3C-SiC [F-43m], Y on Si's site | HSE | nearest-neighbor Y-C distance (charge state +1) 2.21 angstrom | Y off-site displacement, q = +1 0.19 angstrom | nearest-neighbor Y-C distance (charge state 0) 2.20 angstrom | Y off-site displacement, q = 0 0.17 angstrom | nearest-neighbor Y-C distance (charge state -1) 2.20 angstrom | Y off-site displacement, q = -1 0.01 angstrom